[r2SCAN] D022 Al3Ta, uniaxially strained by +2% along [110]: DOS near EF (about ±0.2 eV) = 0.136 states/eV per atom, strain energy Es = 5.888 meV atom⁻¹, applied uniaxial stress (σ > 0 for tension) = 5.860 GPa
[PBE] Al3Pt2Ti (space group P-3m1): DOS near EF (about ±0.2 eV) = 0.753 states/eV per atom